ordered Hf0.5Ti0.5WSi2 (Pm), Al_Si (site 1 of 4), site fraction 1/16 by r2SCAN+SOC => density of electronic states g(E) within roughly 0.4 eV on either side of the Fermi level 0.464 states/eV per atom